{"compound": "CH3C(a) → CH2C(a) + H(a) on the Ru(10-15) facet", "method": "rev-vdW-DF2", "C-H bond length in the transition state (breaking bond) [Å]": 1.58, "ν‡ (magnitude of the imaginary frequency, fixed slab) [cm⁻¹]": 902, "Q_ads^TS (Bader, net) [e]": -0.54, "zero-point energy correction to the forward activation energy [eV]": -0.10}
{"compound": "the reaction CH2C(O)CHC* → CHC(O)CHC* + H* on Mo(110)", "method": "rev-vdW-DF2", "C-H bond length in the transition state (breaking bond) [Å]": 1.64, "ν‡ (magnitude of the imaginary frequency, fixed slab) [cm⁻¹]": 1057, "Q_ads^TS (Bader, net) [e]": -2.20, "zero-point energy correction to the forward activation energy [eV]": -0.16}
{"compound": "CH3C(O)CHC(CH2)O(a) → CH2C(O)CHC(CH2)O(a) + H(a) on the Rh(111) facet", "method": "rev-vdW-DF2", "C-H bond length in the transition state (breaking bond) [Å]": 1.44, "ν‡ (magnitude of the imaginary frequency, fixed slab) [cm⁻¹]": 763, "Q_ads^TS (Bader, net) [e]": -0.72, "zero-point energy correction to the forward activation energy [eV]": -0.15}